Simulation summary

compound & symmetry & system & functional & remark & result \\
\hline
rhombohedral yttrium oxyfluoride & - & interstitial Pt & G0W0 from r2SCAN + r2SCAN relaxation energies & a lower state may be missing; spin-orbit coupling matters here, and is left out; less sure for a partly filled d or f shell; the host's gap may be too narrow; not converged with the cell's size; not checked against measurements & (2+/0) CTL above the VBM 3.32 eV \\
α-cristobalite SiO$_2$(101) surface with 4.9 single silanol groups per nm² & - & band of the bend of OH bonded to Si (mixed with the motion of the slab's own bonds; the lower in wavenumber of 2 such; one mode per cell) at the reacting site after the step O-SiMe3* + ZnEt2 → O-ZnEt* + SiMe3Et (earlier: SiMe3(NMe2) binds at O-H and loses NMe2 as HNMe2), 1.6 nm² cell & PBEsol & not checked against measurements; the product may have lower forms; less sure, as it couples to atoms that were held & infrared intensity I$_⊥$ (per cell, field perpendicular to the surface plane) 26 km/mol \\
Rh & Fm-3m & solute W on the (111) surface, unreconstructed, with the B step (close-packed, with a triangular microfacet), on the vicinal (332) surface with terraces 12.3 Å wide, one W per 8.0 Å of step, with W in place of a top-layer Rh atom in the terrace's middle & LDA on rescaled PBEsol geometries & - & W magnetic moment 0.0 Bohr magnetons \\
hydroxylated monoclinic HfO$_2$(-111) surface (2.3 terminal OH/nm², 2.3 bridging OH/nm²) & - & C atom (bonded to H, 2 C and Ru; one of 5 alike) of intact adsorbed RuCpEt(CO)2, coverage 0.76 per nm² & r2SCAN ΔSCF on r2SCAN+rVV10 geometries & not checked against measurements & core-level C 1s binding-energy shift (relative to C bonded to H, 2 C and Ru in gaseous RuCpEt(CO)2) -0.28 eV; initial-state part of the C 1s shift (relative to C bonded to H, 2 C and Ru in gaseous RuCpEt(CO)2) 0.59 eV; final-state (screening) part of the C 1s shift (relative to C bonded to H, 2 C and Ru in gaseous RuCpEt(CO)2) -0.87 eV \\